At the DFT-HSE06 level, the (10-10) LiTl<sub>2</sub>TiCl<sub>6</sub> surface in P-3m1 (film thickness 5.9 Å) shows a VBM depth below vacuum of 5.9 eV. According to r²SCAN+D3(BJ)-ATM, a tellurium atom occupying an iodine lattice site (Te<sub>I</sub>) (next to 4 K and 2 Na) in ordered K<sub>0.6</sub>Na<sub>0.4</sub>I in Immm (site fraction 1/15) (remark: doubtful: it includes the strain energy of another functional's geometry) has a substitutional energy of 2.7 eV. At the HSE12s level, the (100) Pt<sub>2</sub>NiCu<sub>3</sub> surface in C2/m (film thickness 3.9 Å) shows a theoretical bandgap energy of 0.0 eV. According to MACE-MPA-0 (machine-learned potential), YSc2Pd4In in R-3m has a compression modulus of 92 GPa. According to DFT-PBEsol, a neutral fluorine vacancy (V<sub>F</sub>) in CaH<sub>2</sub>F<sub>4</sub> in Fddd (supercell of 28 atoms) (remark: doubtful: two programs disagree under PBEsol) has a largest atomic spin magnetic moment of 0.279 μ_B. According to DFT (LDA), a (0001) film of Sc4Ir2Si (about 15 Å thick (on the ordered crystal's own axes), with Ti for the outermost Sc) (remark: doubtful) has a WF of 2.8 eV. According to DFT-PBEsol, a boron atom occupying a carbon lattice site (B<sub>C</sub>) in V<sub>3</sub>GaC in Cmcm (site fraction 1/6) has a substitutional energy of 0.9 eV. According to PET-OMAD-S+D3(BJ) (machine-learned potential), InGa2Al3SbP5 in R3 has a shear modulus (VRH average) of 36.61 GPa, a polycrystalline Young's modulus (Hill) of 94.69 GPa, an elastic tensor component C<sub>11</sub> of 127.9 GPa, an elastic tensor component C<sub>12</sub> of 55.65 GPa, an elastic tensor component C<sub>13</sub> of 41.52 GPa and an elastic tensor component C<sub>33</sub> of 153.5 GPa. According to r²SCAN+rVV10, PbCdBr<sub>2</sub>I<sub>2</sub> in C2/m has a hole effective mass (harmonic mean over directions) of 0.818 m_e. According to GAM, neutral mercury on the cadmium site (Hg<sub>Cd</sub>) (site 4 of 4) in ordered Mg<sub>0.125</sub>Cd<sub>0.5</sub>Hg<sub>0.375</sub>S in P3m1 (48-atom cell, chemical potentials of the pure elements) (remark: doubtful: it includes the strain energy of another functional's geometry) has an E<sub>form</sub> of 1.3 eV. At the r²SCAN+rVV10 level, the (100) Sc<sub>2</sub>SbSe surface in Pnma (film thickness 16.9 Å) shows a theoretical bandgap energy of 0.0 eV. At the HSE03 level, a neutral H interstitial in BaPdSbO6 in P312 (27-atom cell) shows a density of states N(E) averaged over approximately E<sub>F</sub> ± 0.4 eV of 0.434 states/eV per atom.